monoclinic HfO2 (P21/c), Os on Hf's site, charge 0, spin 1, about C1 symmetry, nucleus: O with 1 Os at 1.98 Å and 2 Hf at 2.07 to 2.09 Å, 1.98 Å from the atom with the most spin / r²SCAN on HSE06 geometries (remark: in a test radical the isotropic part was over 25% off the all-electron value) / isotropic ¹⁷O hyperfine coupling a: -4.26 MHz / axial ¹⁷O hyperfine coupling b (A∥ = a + 2b): -3.85 MHz
monoclinic zirconia (P21/c), technetium at the zirconium position (TcZr), charge +1, spin 1, about C1 symmetry, nucleus: O with 1 Tc at 2.00 Å and 2 Zr at 2.10 to 2.11 Å, 2.0 Å from the atom with the most spin / hybrid DFT (HSE06) / isotropic ¹⁷O hyperfine coupling a: -2.46 MHz / axial ¹⁷O hyperfine coupling b (A∥ = a + 2b): -2.88 MHz / quadrupole coupling eQVzz/h of ¹⁷O: -4.15 MHz / field-gradient asymmetry η: 0.40 / net spin on the atom (in its Voronoi cell): 0.035 electrons / net s spin on the atom (in its PAW sphere): 0.001 electrons
alpha-alumina (R-3c), complex formed by calcium at the aluminum position and carbon at the aluminum position (CaAl–CAl), charge -3, spin 1/2, about C1 symmetry, nucleus: O with 1 C at 1.41 Å, 2 Al at 1.85 to 1.92 Å and 1 Ca at 2.12 Å, 1.41 Å from the atom with the most spin / hybrid DFT (HSE06) / isotropic ¹⁷O hyperfine coupling a: -16.5 MHz / axial ¹⁷O hyperfine coupling b (A∥ = a + 2b): -11.2 MHz / quadrupole coupling eQVzz/h of ¹⁷O: -7.75 MHz / field-gradient asymmetry η: 0.53 / net spin on the atom (in its Voronoi cell): 0.061 electrons / net s spin on the atom (in its PAW sphere): 0.002 electrons
ordered Hf0.5Zr0.5O2 (Pc), complex formed by nitrogen at the oxygen position and aluminum at the zirconium position (NO–AlZr), polar orthorhombic phase, Hf and Zr in alternate (001) planes, charge +3, spin 1/2, on the O site with 1 Hf and 2 Zr at a mean 2.11 Å, about C1 symmetry, nucleus: O with 1 N at 1.32 Å, 1 Zr at 2.17 Å and 1 Hf at 2.51 Å, 1.32 Å from the atom with the most spin / r²SCAN on HSE06 geometries (remark: in a test radical the isotropic part was over 25% off the all-electron value) / isotropic ¹⁷O hyperfine coupling a: -33.2 MHz / axial ¹⁷O hyperfine coupling b (A∥ = a + 2b): -40.2 MHz